Computed values

r²SCAN run on 2H-WS2 (P63/mmc, #194), defect pair of Nb on the W site and Cl on the S site, 2H polytype, at the measured lattice, charge 0, atom: S with 2 W at 2.40 Å and 1 Nb at 2.44 Å, 2.4 Å from the defect finished: Bader charge of S (ground state) = -0.74 e, change in the Bader charge of S (from the perfect crystal) = -0.06 e